nickel disilicide [#225], ruthenium diffusion by exchange with a vacancy, Ni-site substitutional–vacancy pair, vacancy also on the Ni site
functional: optB86b-vdW on r2SCAN geometries
remark: not checked against measurements
solute–vacancy binding energy (positive = attractive): 0.02 eV

densified form of amorphous SiO2, reaction Si-O + HCl → Si-Cl + H-O of one molecule with one Si-O bond, for one 1.65 Å Si–O bond chosen for its low-energy transition state, attacked Si coordinated by 4 O, leaving O by 2 Si, Si–O–Si angle 116°
functional: rev-vdW-DF2 on r2SCAN+rVV10 geometries
remark: barely checked against measurements; the glass is a bond-switching model; probably about 0.2 eV too low, to judge by coupled cluster on molecules
E_TS (vs. free gas + empty glass): 0.84 eV
reaction barrier measured from the molecule's most stable state beside the bond: 1.18 eV

BN [F-43m], Cu on B's site, charge -1, 1 unpaired electron
functional: hybrid DFT (HSE06)
remark: rough, as its electronic state depends on the k-points; the force constants are rough
Cu self-force constant along the softest principal axis: 18.9 eV/Å²
middle eigenvalue of the on-site force-constant matrix of Cu: 31.4 eV/Å²
largest eigenvalue of the on-site force-constant matrix of Cu: 32.2 eV/Å²

Si(100)(2×1) with 0.5 ML OH and 0.5 ML H paired on each dimer, with OH confined to one side of the row, O atom (in a molecule with no bond to the surface; bonded to C; accepting 2 H bonds from O) of intact adsorbed benzaldehyde, adsorbed at an areal density of 0.85/nm²
functional: r2SCAN ΔSCF on r2SCAN+rVV10 geometries
remark: not checked against measurements; the surface is metastable, as it has a lower form; at best metastable, as a reacted form is lower
initial-state part of the O 1s shift (relative to O bonded to C in gaseous benzaldehyde): 1.33 eV

(2×2)-O/Ru(0001) (0.25 ML, hcp hollow), Si atom (in a molecule with no bond to the surface; bonded to O and 3 C) of intact adsorbed SiMe3(OEt), adsorbed at an areal density of 0.99/nm²
functional: r2SCAN on r2SCAN+rVV10 geometries
atoms-in-molecules (AIM) charge on Si in the ground state: 2.89 e

NH3 on Mo(321) in the presence of preadsorbed Cp (2.4 × 10¹⁴ cm⁻²), supercell area of 1.67 nm²
functional: RPBE//rev-vdW-DF2
remark: the same calculation in rev-vdW-DF2 missed its lab check on clean surfaces; the layer has a lower arrangement that the search missed; the clean surface's cell may differ in width
adsorption energy difference from the bare surface (positive if weaker): 0.73 eV

NiCl2/AlH(CH3)2 thermal ALD of Ni2Al3 (NiCl2 dosed first) on Al-terminated Ni2Al3(10-11), doses: 10 Pa for 2 s then 100 Pa for 10 s, with 5 s purges
functional: a mean-field microkinetic model on rev-vdW-DF2 (worse than guessing on published processes)
remark: this model missed its lab check; growth may be false or begin too cold, as the functionals may put it too far downhill; growth from the precursor alone may be false; the cycles deposit an excess of the co-reactant's metal, off the film's composition, with solid C favoured; the amount may depend on the film's assumed reach; the co-reactant alone keeps depositing its own metal; not yet steady; growth may be false, as a reactant would probably just condense
net growth per cycle (GPC) of Al at 200 °C: 49000 atoms/nm²
net growth per cycle (GPC) of Ni at 200 °C: 19 atoms/nm²

reaction H2O + SiH2(OH)(GeH3) → SiH(OH)2(GeH3) + H2 in aqueous solution, 1 M in pure H2O, no dissociation, no explicit solvent waters
functional: DLPNO-CCSD(T)/CBS//B3LYP-D4 plus ωB97M-V/SMD solvation
remark: checked against only a few measurements
free-energy change ΔG from reactants to products at 25 °C: -78.9 kJ mol⁻¹

gaseous Ga(NCO)2, name: bis(isocyanato)gallium
functional: binary-encounter-Bethe (BEB) theory on G0W0 levels//ωB97X-D3(BJ)
remark: not checked against measurements
⟨σ_ion v⟩ for Maxwellian electrons at kT_e = 2 eV: 2.1e-16 m³/s
⟨σ_ion v⟩ for Maxwellian electrons at kT_e = 3 eV: 1.8e-15 m³/s
⟨σ_ion v⟩ for Maxwellian electrons at kT_e = 5 eV: 1.3e-14 m³/s
⟨σ_ion v⟩ for Maxwellian electrons at kT_e = 10 eV: 7.1e-14 m³/s

beta-gallium oxide [#12], pair made of gallium-site zinc and oxygen-site chlorine, charge +1, spin 1/2, on the Ga site with 4 O at a mean 1.84 Å and the O site with 3 Ga at a mean 1.91 Å, about C1 symmetry, nucleus: Ga with 4 O at 1.81 to 1.89 Å, 3.26 Å from the atom with the most spin
functional: DD-PBE0 on HSE06 geometries
Voronoi atomic spin population ρ: -0.003 electrons

GeSe2 in non-crystalline form, one N2 molecule, lowest-energy site in one cell, centered 3.5 Å from the nearest atom of the pristine glass, shortest contact N–Se 3.53 Å
functional: PBE0-D3(BJ) on r2SCAN+rVV10 geometries
remark: not checked against measurements; a learned potential made the glass
solution energy (relative to the free gas, negative if bound): -0.25 eV

cobalt aluminide [#221], under (123)[11-1] shear, all other stress components relaxed
functional: DFT (PBEsol)
remark: not checked against measurements
engineering shear strain γ at the ideal shear strength: 24.5 %